(3-aminopropyl)triethoxysilane adsorbed on dried amorphous SiO2, with strained, exposed Si and 1.4 free OH per nm², adsorbed as the whole molecule, 0.69 per square nanometre
functional: ωB97M-V//r2SCAN+rVV10
remark: the same calculation in r2SCAN+rVV10 missed its lab check; one small patch, and a learned potential made the glass; the surface is metastable, as it has a lower form
energy of adsorption, negative when adsorption is favorable: -2.70 eV

EtSH adsorbed on bare monoclinic ZrO2(-111), coverage 0.75 per nm², intact
functional: HSE06-D3//r2SCAN+rVV10
remark: not checked against measurements
energy of adsorption, negative when adsorption is favorable: -1.20 eV

SiMe3(NHSiMe3) adsorbed on β-Si3N4(0001) with 6.0 F and 6.0 NH per nm², adsorbed as the whole molecule, 0.67 per square nanometre
functional: ωB97M-V//r2SCAN+rVV10
remark: not checked against measurements
energy of adsorption, negative when adsorption is favorable: -0.63 eV

CO(ads) on N-precovered Ru(0001) with an N areal density of 5.9 × 10^14 cm⁻², supercell area of 1.02 nm²
functional: RPBE//rev-vdW-DF2
remark: the same calculation in rev-vdW-DF2 missed its lab check on clean surfaces
E_ad (negative = bound): -1.44 eV
change in adsorption energy relative to the clean surface (positive = weaker binding): 0.21 eV

adsorbed SiCl4 on the Si0.5Ge0.5(100)-2×1 surface with singly Cl-terminated dimers (one Cl per dimer atom), adsorbed as the whole molecule, 0.82 per square nanometre
functional: ωB97M-V//r2SCAN+rVV10
remark: not checked against measurements; one random arrangement of the alloy
energy of adsorption, negative when adsorption is favorable: -0.32 eV

SiMe3(OEt) adsorbed on Si(100)-(2×1), with one H on each dimer atom, coverage 0.85 per nm², intact
functional: ωB97M-V//r2SCAN+rVV10
remark: not checked against measurements
energy of adsorption, negative when adsorption is favorable: -0.50 eV

CO adsorbed on Al/Ni-terminated NiAl(110) precovered with 8.5 CO per nm², supercell area of 0.94 nm²
functional: optB88-vdW//rev-vdW-DF2
remark: the same calculation in rev-vdW-DF2 missed its lab check on clean surfaces
E_ad (negative = bound): -0.38 eV
change in adsorption energy relative to the clean surface (positive = weaker binding): 0.85 eV

SiBrI3 adsorbed on Si-terminated tetragonal WSi2(112)
functional: rev-vdW-DF2
remark: this method missed its lab check; an adsorbate has partly split; some starts fell apart, so it may be short-lived
E_ad (negative = bound): -2.13 eV
formation energy relative to HBr(g), SiH4(g), HI(g) and H2(g): -4.87 eV